First-principles data

H2PbAlO2F3 (P-1), neutral F interstitial, 36-atom cell, from the pure elements by SevenNet-l3i5 (machine-learned potential) => energy of formation -1.11 eV